DFT results

[PBE] RuNiSi2 (space group Pmn21): formation energy = -0.59 eV/atom
[optB88-vdW] zirconium(IV) telluride, two-dimensional crystal (remark: doubtful: it includes the strain energy of another functional's geometry): formation energy = -0.83 eV/atom